First-principles data

scattering in proportion to the density of states in r²SCAN with spin-orbit coupling run on Hf2Ni2AlSb [#122], temperature: 300, doping: 20 finished: n-type Seebeck coefficient S (n = 10²⁰ cm⁻³, T = 300 K, scattering rate ∝ DOS) = -102 μV K⁻¹, p-type Seebeck coefficient S (10²⁰ cm⁻³, 300 K, DOS-proportional scattering) = 186 μV K⁻¹
scattering in proportion to the density of states in r²SCAN with spin-orbit coupling run on CsLiAl4Sb2Te4 [I-4m2], temperature: 300, doping: 20 finished: n-type Seebeck coefficient S (n = 10²⁰ cm⁻³, T = 300 K, scattering rate ∝ DOS) = -14 μV K⁻¹, p-type Seebeck coefficient S (10²⁰ cm⁻³, 300 K, DOS-proportional scattering) = 94 μV K⁻¹
scattering in proportion to the density of states in r²SCAN with spin-orbit coupling run on SnGe2Si [#122], temperature: 300, doping: 20 finished: n-type Seebeck coefficient S (n = 10²⁰ cm⁻³, T = 300 K, scattering rate ∝ DOS) = -65 μV K⁻¹, p-type Seebeck coefficient S (10²⁰ cm⁻³, 300 K, DOS-proportional scattering) = 36 μV K⁻¹